Calculated properties

At the DFT (r2SCAN) level, Y2Pd6Sb3 (P-62m, No. 189) shows a length of lattice vector a of 7.663 Å, a cell parameter along the c axis of 4.448 Å, a volumetric mass density of 8.673 g/cc, a mean NN distance of 2.668 Å and a minimum distance between any two atoms of 2.546 Å.
According to DFT (r2SCAN), zinc replacing vanadium in TaV2 Laves phase (Fd-3m, No. 227) (1 in 16) has a length of lattice vector a of 7.105 Å, an average nearest-neighbor distance at the 6-coordinate dopant site of 2.553 Å and an atomic volume change ΔΩ/Ω0 of 0.097 %.